Compound, System, Functional, Remark, ΔE_ads for the molecularly adsorbed state (negative = stable) [eV]
aminated m-HfO2(001) slab carrying bridge-bonded NH2 (3.8 nm⁻²) and bridge-bonded OH (3.8 nm⁻²), "MoCl5 adsorbed, 1.06 nm² cell", r²SCAN+rVV10, not checked against measurements; the adsorbed molecule has a nearly broken bond; the slab has a lower form, -1.97